First-principles data

clean (100)-oriented TiN surface, reaction Ru(dmbd)(CO)3 → Ru(CO)3* + dmbd* (Ru(dmbd)(CO)3 = tricarbonyl(2,3-dimethylbutadiene)ruthenium) at a full inhibitor layer of butanethiol (bound by BuSH → C4H9S* + ½ H2; 5.6 per nm²), less one molecule per cell,, 1.78 nm² of surface per supercell
functional: optB88-vdW//r²SCAN+rVV10
remark: not checked against measurements; from a constrained structure, not a true saddle; the inhibitors move aside, over an unknown barrier; the reference layer relaxed to a lower form
ΔE‡ relative to the separated reactants: 4.24 eV
inhibitor-induced shift in transition-state energy (inhibited minus uninhibited surface, each at its best site): 5.16 eV

Cu2O(100) with 5.6 bridging OH per nm² (a model of copper's native oxide), reaction O-H* + Hf(NMe2)4 → O-Hf(NMe2)3* + HNMe2 (Hf(NMe2)4 = tetrakis(dimethylamido)hafnium) at a full inhibitor layer of 3-hexyne (bound by hexyne + H* → C6H11*; 2.8 per nm²), 1.43 nm² cell
functional: optB88-vdW//r²SCAN+rVV10
remark: not checked against measurements
ΔE‡ relative to the separated reactants: 1.18 eV
activation energy Ea referenced to the adsorbed state: 1.96 eV
energy of the adsorbed products relative to the separated reactants: 1.21 eV
overall reaction energy, separated reactants to separated products: 0.49 eV

NH2/NH-terminated amorphous Si3N4 (4.3 NH2/nm², 4.3 NH/nm²), reaction Mo(NMe2)4 → MoC8H24N4* (in which the surface's N-Si bond parts; Mo(NMe2)4 = tetrakis(dimethylamido)molybdenum), 1.16 nm² of surface per supercell
functional: rev-vdW-DF2//r²SCAN+rVV10
remark: r2SCAN+rVV10 missed its lab check on barriers; a structure isn't fully relaxed; its edge-sharing tetrahedra may be unusually reactive; one patch of a glass that a learned potential made; the slab has a lower form
ΔE‡ relative to the separated reactants: 0.81 eV

bare Cu(111) slab, reaction Hf(NMe2)4 → C8H23HfN4* + H* (by C-H scission; Hf(NMe2)4 = tetrakis(dimethylamido)hafnium) at a full inhibitor layer of ethanol (bound by EtOH → C2H5O* + ½ H2; 4.7 per nm²), less one molecule per cell,, 1.48 nm² of surface per supercell
functional: rev-vdW-DF2//r²SCAN+rVV10
remark: not checked against measurements; from a constrained structure, not a true saddle; the inhibitors move aside, over an unknown barrier
ΔE‡ relative to the separated reactants: 0.56 eV
activation energy Ea referenced to the adsorbed state: 1.14 eV